When cubic PdCuAg2 (space group F-43m, no. 216) is calculated with r2SCAN meta-GGA, the perceptual lightness L* is 80, the a* coordinate in CIELAB color space is 1, the b* coordinate in CIELAB colour space is 1 and the colour coordinate C* (CIELAB) is 1.